DFT results

We ran transition-state theory on optB88-vdW//r²SCAN+rVV10 on bis(cyclopentadienyl)cobalt adsorbed on W (110), bare (1.13 nm² cell, gas at 10 Pa) (remark: not checked against measurements; the adsorbed molecule has a nearly broken bond) and found that its log10(θ) at adsorption-desorption equilibrium for the intact molecule, 250 °C, reactions ignored is 0.0.
We ran transition-state theory on optB88-vdW//r²SCAN+rVV10 on the reaction Hf(NMe2)4 → Hf(NMe2)3* + NMe2* (Hf(NMe2)4 = tetrakis(dimethylamido)hafnium) at a full inhibitor layer of 1,3-dimethylimidazol-2-ylidene (bound by IMe → C5H7N2* + ½ H2; 3.4 per nm²) on Cu (111), bare (1.48 nm² cell, gas at 10 Pa) (remark: not checked against measurements; from a constrained structure, not a true saddle; the final products' energy is unknown; the inhibitors move aside, over an unknown barrier; with estimated vibrations) and found that its log10 of the site-normalised net rate (s⁻¹) at 150 °C, parallel reactions not considered is -41.2, its log10 of the site-normalised net rate (s⁻¹) at 250 °C, parallel reactions not considered is -34.4 and its log10 of the site-normalised net rate (s⁻¹) at 350 °C, parallel reactions not considered is -29.7.
We ran r²SCAN-D4//ωB97X-D3(BJ) on the gas-phase dissociative ionization e⁻ + Co(CO)3(NO) → Co(CO)3⁺ + NO + 2 e⁻ (remark: not checked against measurements) and found that its thermodynamic threshold (T = 0 K) is 10.43 eV.
When the Cu_{Hf} defect in o-HfO₂ (Pca2₁, orthorhombic) is calculated with HSE06, the distance between Cu and its nearest neighbor O in the -1 charge state is 1.93 Å, the off-centre displacement of the Cu atom at charge -1 is 0.31 Å, the distance between Cu and its nearest neighbor O in the -2 charge state is 1.96 Å, the off-centre displacement of the Cu atom at charge -2 is 0.26 Å, the distance between Cu and its nearest neighbor O in the -3 charge state is 1.93 Å and the off-centre displacement of the Cu atom at charge -3 is 0.85 Å.
We ran r²SCAN+rVV10 on HfCl4 adsorbed on a full inhibitor layer of acetylacetone (enol) (bound by Hacac → C5H7O2* + H*; 2.6 per nm²), less one molecule per cell, on clean TiSi₂(001) with the C54 structure (1.57 nm² cell) (remark: the slab has a lower form) and found that its shortest adsorbate–surface Cl–Ti distance (Cl of the adsorbate, Ti of the surface) is 2.45 Å, its shortest adsorbate–surface Hf–Si distance (Hf of the adsorbate, Si of the surface) is 2.77 Å, its elevation of the precursor's Hf above the highest non-hydrogen atom of the undisturbed layer is -1.5 Å and its net Bader charge of the adsorbed molecule is -0.60 e.
We ran r²SCAN on an O atom (bonded to 2 In, 1 Ga and 1 Zn; to 1 In, 1 Ga and 1 Zn without the defect; 3.04 Å from the defect) at an O vacancy holding one H (charge -1; as H on metal; the missing O was bonded to 2 In and 1 Zn; nearest metals Zn at 1.4 Å, Ga at 1.5 Å, In at 2.4 Å, Zn at 2.9 Å and Zn at 3.5 Å) in amorphous InGaZnO4 (cooled at 3 K/ps) (remark: not checked against measurements; a learned potential made the glass; metals trap two of the electrons, and in HSE06 such forms are almost never as stable as charge +1; without the cell's charged background, about 0.2 eV higher per unit of positive charge; with the core hole its sign may differ) and found that its initial-state O 1s core-level binding energy shift relative to the O average in the defect-free film is -0.14 eV and its initial-state O 1s core-level shift (CLS) from the same atom's binding energy in the pristine structure is 0.40 eV.
We ran r²SCAN+rVV10 on the etch step (*Si)2SiF2 → the surface without it + SiF2(g) (SiF2 leaving; once the site has reacted with 1 HF) on Si(100)-(2×1) surface with every surface dimer terminated by one H per atom (1.18 nm² cell) and found that its ΔZPE for the step to the separated products is -0.11 eV.
We ran PBEsol ΔSCF on r²SCAN+rVV10 geometries on an F atom (in FXe; bonded to Xe; accepting an H bond from O) of reacted XeF2 (split into FXe (on O) and F (on Si)) on dried amorphous SiO2, with strained, exposed Si and 1.4 free OH per nm² (coverage 0.69 per nm²) (remark: its lab check passed, but had no case like this; one small patch, and a learned potential made the glass; the surface is metastable, as it has a lower form; other products may be lower) and found that its fluorine 1s ionisation energy referred to the adsorbate-free surface's vacuum level after calibration against a single measured line is 690.33 eV.